Calculated properties

Calculations on potassium manganese chloride [Pnma, orthorhombic] with r2SCAN yield a calculated smallest valence-to-conduction band separation at the same k-point of 3.87 eV.